Simulation summary

When CH3NC(CH3)O adsorbed on Ru(10-11) is calculated with r2SCAN+rVV10//rev-vdW-DF2 (remark: the same calculation in rev-vdW-DF2 missed its lab check), the formation energy w.r.t. CH4(g) + NH3(g) + H2O(g) + H2(g) is 1.62 eV.
When Ti(N(CH3)2)2 adsorbed on Si-terminated C49-TiSi2(021) (axes a < c < b) is calculated with r2SCAN+rVV10//rev-vdW-DF2 (remark: the same calculation in rev-vdW-DF2 missed its lab check), the formation energy ΔEf with respect to solid titanium and gaseous CH4, NH3 and H2 is 1.13 eV.
When adsorbed CN on the Mo–Si-terminated t-MoSi2(110) surface (t = tetragonal) is calculated with rev-vdW-DF2 (remark: this method missed its lab check), the formation energy taking CH4(g), NH3(g) and H2(g) as reference states is 2.15 eV.
When CH3CH on Ir(111) is calculated with rev-vdW-DF2 (remark: this method missed its lab check), the formation energy relative to CH4(g) and H2(g) is 1.12 eV.